r²SCAN+rVV10 gives Hf(NEtMe)4 adsorbed on bare bixbyite In2O3(111) (molecular adsorption, coverage 0.56 nm⁻²) a shortest bond from adsorbate N to surface In of 2.31 Å, a shortest bond from adsorbate Hf to surface O of 2.19 Å, a largest change in Hf-N bond length on adsorption of 0.173 Å, a largest change in C-N bond length on adsorption of 0.040 Å and a largest change in C-H bond length on adsorption of -0.014 Å.